{"compound": "Ti2SiCrC4", "space_group": "P3m1", "system": "on the lattice of Ti2SiMoC4", "method": "PBEsol+DMFT", "largest long-lived d-shell local moment in the paramagnetic state [Bohr magnetons]": 1.917, "max. d-shell μ_inst [Bohr magnetons]": 2.519}